PBEsol run on PtN2 (space group Pa-3), Ru substituting for Pt, 1 in 8 (remark: doubtful: the moment doesn't fit the electron count, so bands are partly filled on this k-mesh) finished: total spin moment per cell = 0.713 μ_B, largest local magnetic moment (spin contribution) = 0.411 μ_B
r2SCAN run on NaLa2NbO6 (space group R3), neutral Na-on-La antisite (site 1 of 2), 30-atom cell finished: total spin moment per cell = 2 μ_B, largest local magnetic moment (spin contribution) = 0.673 μ_B
r2SCAN run on Sr2OsO6 (space group P-3), Na substituting for Sr, 1 in 6 finished: total spin moment per cell = 1 μ_B, largest local magnetic moment (spin contribution) = 0.195 μ_B
r2SCAN run on MnPd9Au2 (space group P4/mmm, tetragonal), zinc-for-gold substitution, substituted fraction x = 1/4 (remark: doubtful) finished: total spin moment per cell = 11.35 μ_B
LDA run on Ti2Pt9Pd (space group P4/mmm, tetragonal), cobalt-for-platinum substitution (site 3 of 4), substituted fraction x = 1/18 (remark: doubtful) finished: total spin moment per cell = 1.411 μ_B
PBEsol run on CuZn2AlS4 (space group I-42m, tetragonal), titanium-for-aluminum substitution, substituted fraction x = 1/5 finished: total spin moment per cell = 1 μ_B, largest local magnetic moment (spin contribution) = 0.744 μ_B
r2SCAN run on GaAl6P2As5 (space group R3m, rhombohedral), tin-for-aluminum substitution (site 6 of 6), substituted fraction x = 1/18 (remark: doubtful) finished: total spin moment per cell = 0.250 μ_B, largest local magnetic moment (spin contribution) = 0.042 μ_B
r2SCAN+D3(BJ)-ATM run on In5GaP5Sb (space group Pmm2, orthorhombic), neutral vacancy on the indium sublattice (site 2 of 5), periodic cell with 24 atoms (remark: doubtful) finished: total spin moment per cell = 0.271 μ_B, largest local magnetic moment (spin contribution) = 0.033 μ_B
WC run on rosiaite-type MnSb2O6, neutral manganese-on-antimony antisite, periodic cell with 27 atoms finished: total spin moment per cell = 17 μ_B, largest local magnetic moment (spin contribution) = 4.378 μ_B
LDA run on Na2ScSbSe4 (space group P2/m, monoclinic), tin-for-antimony substitution, substituted fraction x = 1/4 (remark: doubtful) finished: total spin moment per cell = 0.234 μ_B, largest local magnetic moment (spin contribution) = 0.044 μ_B
N12 run on CsY2F7 (space group Cmmm, orthorhombic), neutral vacancy on the fluorine sublattice (site 1 of 3), periodic cell with 40 atoms (remark: doubtful) finished: total spin moment per cell = 0.000 μ_B, largest local magnetic moment (spin contribution) = 0.000 μ_B
optB86b-vdW run on Li4Ca3Si2N6 (space group C2/m, monoclinic), neutral lithium-on-calcium antisite (8-fold site), periodic cell with 30 atoms (remark: doubtful) finished: total spin moment per cell = 0.362 μ_B, largest local magnetic moment (spin contribution) = 0.026 μ_B